{"compound": "K2HgSiS4", "space_group": "I-4", "system": "gap: HSE06, wavelength: 1064, thickness: 500", "method": "PBE with independent particles and HSE06's gap, at 1064 nm", "n at 1064 nm (for ħω < direct E_g)": 2.23, "Δn at 1064 nm (for hν < direct E_g)": 0.146}
{"compound": "K2AgPS4", "space_group": "I-4", "system": "gap: HSE06, wavelength: 1064, thickness: 500", "method": "r2SCAN with independent particles and HSE06's gap, at 1064 nm", "n at 1064 nm (for ħω < direct E_g)": 2.10, "Δn at 1064 nm (for hν < direct E_g)": 0.107}